1. gallium(III) arsenide (GaAs), N-for-As substitution adjacent to a Cu-for-Ga substitution, global-minimum configuration found for each charge state: DFT (r2SCAN) (remark: the spin is unsure) charge-state transition level (0/-) referenced to the VBM 0.09 eV, pressure coefficient of the (0/-1) transition level relative to the valence band maximum -1 meV/GPa, pressure coefficient of EC − ε(0/-1) 111 meV/GPa
2. gas-phase ion-pair formation e⁻ + SbCl2(SMe) → SbCl2⁻ + SMe⁺ (rearranged) + e⁻: B2GP-PLYP-D3(BJ)//ωB97X-D3(BJ) (remark: not checked against measurements; a ground state's spin is unsure) reaction threshold energy from thermochemistry at 0 K 8.62 eV